First-principles data

Q: What does PET-OMAD-S (machine-learned potential) give for CdZnS2 [P3m1]?
A: The volume is 21.9 A^3/atom.

Q: What does DFT-PBEsol give for Pt$_2$P (platinum phosphide) [No. 225]?
A: The density is 15.14 g/cm^3, the avg. NN distance r$_{NN}$ is 2.466 Å, the cell length a is 5.695 Å and the average distance from the Pt site to its 4 nearest neighbors is 2.466 Å.